Computed values

[a mean-field microkinetic model on r²SCAN+rVV10//rev-vdW-DF2 (worse than guessing on published processes)] AB-type Rh-on-Rh(211) thermal ALD (A = Rh(acac)3, B = B2H6), doses: 10 Pa for 2 s then 100 Pa for 10 s, with 5 s purges, acac: acetylacetonate (remark: this model missed its lab check; every site acts as a step edge in the model; the model has no sink for the precursor's carbon, so any that stays limits growth; saturation is unsure, as dense layers rebuild the surface; the slab's lower magnetic state isn't used; no growth of Rh, with solid B favoured; that may be false, as this functional puts deposition too far uphill): net Rh loading per cycle at T = 200 °C = 0.00 atoms/nm², net Rh loading per cycle at T = 300 °C = 0.00 atoms/nm², net Rh loading per cycle at T = 400 °C = 0.00 atoms/nm²